First-principles data

Formula & Symmetry & Functional & Formation enthalpy [eV/atom] \\
\hline
In$_{5}$P$_{3}$As$_{2}$ & R3m & PET-MAD-S 1.6 (machine-learned potential) & -0.37 \\